First-principles data

Zn4Sb3PI4 [Cm] by PBE0 (remark: doubtful: it includes the strain energy of another functional's geometry) => E_mix (ref. ZnSbI and ZnPI, both Cmcm) -0.069 meV per atom